{"formula": "InGa₃N₂As₂", "sg": "R3m, rhombohedral", "case": "Si-on-N substitution (next to 3 Ga and 1 In), 1 in 8", "xc": "DFT (LDA)", "remark": "doubtful: it includes the strain energy of another functional's geometry", "substitution energy [eV]": 0.6}